Simulation summary

DFT (r2SCAN) predicts that cubic tin cadmium sulfide (Sn3CdS4) [Pm-3m, no. 221] (-0.8% biaxial strain in the (001) plane) has a near-Fermi-level density of states (DOS, window half-width ≈ 0.2 eV) of 0.131 states/eV per atom, an E_strain of 1.664 meV/atom and an average in-plane stress (tensile positive) of -1.302 GPa.
BEEF-vdW predicts that tetragonal AgLiMnAsTe4 [I-4, no. 82] has a near-Fermi-level density of states (DOS, window half-width ≈ 0.2 eV) of 0.232 states/eV per atom, a spin polarization around the Fermi energy of 26.17 % and a highest spin moment of any atom of 4.023 Bohr magnetons.
DFT (r2SCAN) gives corundum-type titanium sesquioxide (+3% uniaxial strain along [1-100]) a near-Fermi-level density of states (DOS, window half-width ≈ 0.2 eV) of 0.347 states/eV per atom, an E_strain of 6.298 meV/atom and an applied uniaxial stress (σ > 0 for tension) of 6.979 GPa.
LDA (VWN) predicts that cubic zinc iridium germanide (ZnIr2Ge) [Fm-3m, no. 225] has a near-Fermi-level density of states (DOS, window half-width ≈ 0.2 eV) of 0.398 states/eV per atom.